| formula | space group | case | method | γ_avg [J/m²] | average tensile surface stress (τ_11 + τ_22)/2 [N/m] |
|---|---|---|---|---|---|
| Ca4Fe9O17 | C2 | (110) surface, ending in 2 O over Fe, FeO3, Ca, 2 Fe and O and, on the other side, ending in 2 O over Fe | r2SCAN meta-GGA | 1.16 | 0.6 |